Calculated properties

When cyclo[C(CF3)CHC(CF3)OSiO](ads) on Ir(211) is calculated with r2SCAN+rVV10//rev-vdW-DF2 (remark: the same calculation in rev-vdW-DF2 missed its lab check), the formation energy with respect to gaseous HF, CH4, H2O, SiH4 and H2 is 4.95 eV.
We ran RPBE//rev-vdW-DF2 on BCl2 adsorbed on Mo(110) (remark: the same calculation in rev-vdW-DF2 missed its lab check; some starts fell apart, so it may be short-lived) and found that its formation energy taking HCl(g), BH3(g) and H2(g) as reference states is -2.33 eV.
When CHOH on the (0001) surface of ruthenium precovered with 5.9 CO species per nm² (periodic surface cell of 1.02 square nanometres) is calculated with optB88-vdW//rev-vdW-DF2 (remark: the same calculation in rev-vdW-DF2 missed its lab check on clean surfaces; an adsorbed state may be short-lived), the formation energy taking CH4(g), H2O(g) and H2(g) as reference states is 1.06 eV.
We ran rev-vdW-DF2 on CoO(EtCp) adsorbed on Co(0001) (remark: this method missed its lab check) and found that its reaction energy to form it from solid cobalt and gaseous CH4, H2O and H2 is 5.70 eV.
When the N_O defect in a-In-Ga-Zn-O with a cation ratio of In:Ga:Zn = 4:1:1 (on the oxygen site formerly bound to gallium at 1.98 Å, zinc at 2.05 Å and indium at 2.11 and 2.21 Å, Fermi energy at the conduction band edge, with respect to ½N2 and ½O2) is calculated with r2SCAN (remark: a learned potential made the glass; not checked against measurements, and a related check on crystals missed; one site in one model; may include the glass's own relaxation; includes a lasting rearrangement of the glass), the formation energy in charge state +1 is 5.08 eV.
When atomic C adsorbed on Mo/N-terminated β-Mo2N(001) is calculated with rev-vdW-DF2 (remark: this method missed its lab check), the formation energy ΔE_f with respect to gaseous CH4 and H2 is 0.55 eV.
We ran HSE06 (relaxed in HSE06) on F-doped amorphous In-Zn-O (one F_O, In:Zn = 1:3) (O site originally coordinated by three Zn (1.95, 2.00, 2.03 Å) and one In (2.05 Å), E_F at the CBM, referenced to ½F2 and ½O2) (remark: a learned potential made the glass; not checked against measurements; one site in one model; includes a lasting rearrangement of the glass) and found that its formation energy in charge state -1 is 2.02 eV.
When Ru(cyclo[C(CHCH3)CHCHCHCH])(EtCp) adsorbed on Ru/Si-terminated CsCl-type RuSi(110) is calculated with optB88-vdW//rev-vdW-DF2 (remark: the same calculation in rev-vdW-DF2 missed its lab check), the formation energy referenced to solid Ru and gas-phase CH4 and H2 is 13.66 eV.
When SiClOH/MoSi2(110) (tetragonal phase, Mo/Si-terminated) is calculated with optB88-vdW//rev-vdW-DF2 (remark: the same calculation in rev-vdW-DF2 missed its lab check), the formation energy relative to H2O(g), SiH4(g), HCl(g) and H2(g) is -2.62 eV.
When oxygen vacancy occupied by one hydrogen atom in low-density amorphous InGaZnO4 (ρ = 5.24 g/cm³) (mean over sites, Fermi level at the conduction band minimum, against ½O2 and ½H2) is calculated with r2SCAN (remark: a learned potential made the glass; not checked against measurements), the formation energy in charge state +1 is 3.18 eV.
We ran RPBE//rev-vdW-DF2 on COOH on Si-terminated Mo3Si(110) (remark: the same calculation in rev-vdW-DF2 missed its lab check) and found that its formation energy taking H2O(g), CH4(g) and H2(g) as reference states is 2.16 eV.
When CH3CH2CH2 on Al-terminated Al3Ti(110) is calculated with r2SCAN+rVV10//rev-vdW-DF2 (remark: the same calculation in rev-vdW-DF2 missed its lab check), the formation energy ΔE_f with respect to gaseous CH4 and H2 is 2.01 eV.
When self-trapped holes (a peroxide at charge +2) in amorphous Ga-Zn oxide (Ga:Zn = 5:1) (on atoms within a few Å of an O site at the top of the valence band, originally bonded to Ga at 1.86 Å, Zn at 1.96 Å, Zn at 1.97 Å, Ga at 2.14 Å, Fermi level at the conduction band minimum, against the perfect film) is calculated with HISS (remark: a learned potential made the glass; not checked against measurements, and a related check on crystals missed; a single hole may be bound too weakly; one site in one model), the formation energy in charge state +1 is 3.09 eV.
When CH2CH2I adsorbed on the W(110) surface is calculated with RPBE//rev-vdW-DF2 (remark: the same calculation in rev-vdW-DF2 missed its lab check; some starts fell apart, so it may be short-lived), the formation energy taking CH4(g), HI(g) and H2(g) as reference states is 1.41 eV.
We ran optB88-vdW//rev-vdW-DF2 on CH2CHC adsorbed on Al-terminated γ-TiAl(110) (remark: the same calculation in rev-vdW-DF2 missed its lab check) and found that its formation energy ΔE_f with respect to gaseous CH4 and H2 is 3.03 eV.
We ran r2SCAN+rVV10//rev-vdW-DF2 on CH3CC adsorbed on the Rh(111) surface (remark: the same calculation in rev-vdW-DF2 missed its lab check; the slab's lower magnetic state isn't used) and found that its formation energy ΔE_f with respect to gaseous CH4 and H2 is 3.01 eV.